We ran r²SCAN on Tm₅Ni₂In₄ in Pbam, orthorhombic and found that its DOS(EF) is 0.55 per eV per atom.
We ran r²SCAN on Pd₂AgAu₃ in P4/mmm, tetragonal and found that its DOS(EF) is 0.40 per eV per atom.
When Ca₂MgPd in P4/mmm, tetragonal is calculated with r²SCAN, the DOS(EF) is 0.69 per eV per atom.
When Co₁₃Zn₃ in Amm2, orthorhombic is calculated with r²SCAN, the DOS(EF) is 0.71 per eV per atom.